{"formula": "orthorhombic barium cadmium sulfide BaCdS2", "sg": "Pnma", "xc": "r²SCAN+rVV10", "shear modulus [GPa]": 23.2, "Young's modulus [GPa]": 59.8, "Poisson ratio": 0.29, "density [g/cm³]": 4.95, "hydrostatic bulk modulus [GPa]": 46.5, "universal anisotropy index": 0.54}